Calculated properties

formula & system & functional & remark & QTAIM atomic charge of Cl [e] \\
\hline
Cl on the N sublattice in amorphous HfO2/amorphous SiO2 between TiN(001) electrodes with 1.7 excess O per square nanometre & in the electrode's outer plane at interface 1 (with the amorphous HfO2), at a site bonded to 5 Ti, 8.6×10¹³ per cm² & LAK & one site in one model & -0.81 \\